Calculated properties

| formula | space group | case | functional | unit-cell parameter a [Å] | c [Å] | crystallographic density Dx [g/cm3] | average nearest-neighbour interatomic distance [Å] | minimum first-shell distance around Ga [Å] | first-shell Ga bond distance (max.) [Å] |
|---|---|---|---|---|---|---|---|---|---|
| In3Ga2P4Sb | R3m | -0.8% biaxial strain in the (0001) plane | r2SCAN | 4.098 | 51.39 | 4.862 | 2.476 | 2.369 | 2.467 |